Computed values

an isolated slab with 6 metal-atom layers built from bulk antipolar Pbca HfO2 in the (010) orientation (indices for (a, b, c) = (10.0, 5.2, 5.0) Å, 5 H2O(ads) per 50 Å² on each side) was studied in r2SCAN on r2SCAN+rVV10 geometries (remark: not checked against measurements; some molecules are loosely bound and turn easily; sensitive to the arrangement of H), where its abs(E_vac(top face) − E_vac(bottom face)) equals 0.00 eV. Within HSE06 on r2SCAN+rVV10 geometries, a free-standing (010) slab of monoclinic (P21/c) ZrO2 with 6 cation layers (H2O adsorbed on both faces, 2 per 27 Å² on each) (remark: not checked against measurements; sensitive to the arrangement of H) is found to have an abs(E_vac(top face) − E_vac(bottom face)) of 0.56 eV and an ionisation energy change ΔIE from the bare film (bulk band-edge reference, two-face average) of -2.31 eV.